Simulation summary

Within r2SCAN+rVV10, the band of the bend of OH bonded to Ru and Si (one mode per cell) at the reacting site before the step O-Ru(C5H5)* + HCOOH → O-Ru(O2CH)* + CpH (earlier: RuCp2 binds at O-H and loses Cp as CpH) on α-cristobalite SiO2(101) with 4.9 single silanols per nm² (1.6 nm² cell) (remark: such values missed their lab check in r2SCAN+rVV10) is found to have a harmonic wavenumber of 972 cm-1.